Calculated properties

- Si, nitrogen-sulfur pair (N$_{Si}$–S$_{Si}$), charge +1, C3v symmetry: r2SCAN meta-GGA mean distance from N to 3 Si neighbours (for the defect's N, 64-site cell, one k-point) 1.841 Å, mean distance from S to 3 Si neighbours (for the defect's S, 64-site cell, one k-point) 2.313 Å, net spin moment 0 μB